MgCd2HgTe4 in Amm2; r2SCAN+D3(BJ); enthalpy of formation -0.56 eV atom⁻¹
Sc3In3AlN7 in R3m; PBEsol; enthalpy of formation -0.93 eV atom⁻¹
NbZr2CN2 in I4mm; HSE06 (remark: doubtful: it includes the strain energy of another functional's geometry); enthalpy of formation -1.34 eV atom⁻¹
Cs2Na2SeTe in P4mm; PBEsol; enthalpy of formation -1.06 eV atom⁻¹
BaLa2HfO6 in R3; r2SCAN; enthalpy of formation -3.54 eV atom⁻¹
MnIn2 in P4/mmm; rSCAN (remark: doubtful: it includes the strain energy of another functional's geometry); enthalpy of formation -0.04 eV atom⁻¹
W5Mo3 in Pm; LDA (remark: doubtful: it includes the strain energy of another functional's geometry); enthalpy of formation 0.12 eV atom⁻¹
CaPtH2 in R-3m; r2SCAN; enthalpy of formation -0.65 eV atom⁻¹
GeSiCSn in P3m1; RPA@r2SCAN; enthalpy of formation 0.33 eV atom⁻¹
TiMo2Se6 in P3m1; MS-B86bl (remark: doubtful: it includes the strain energy of another functional's geometry); enthalpy of formation -0.71 eV atom⁻¹
V4InC2As in P-6m2; r2SCAN+D3(BJ)-ATM; enthalpy of formation -0.57 eV atom⁻¹
SiSe2F5 in C2/m; r2SCAN+D4 (remark: doubtful: it includes the strain energy of another functional's geometry); enthalpy of formation -2.34 eV atom⁻¹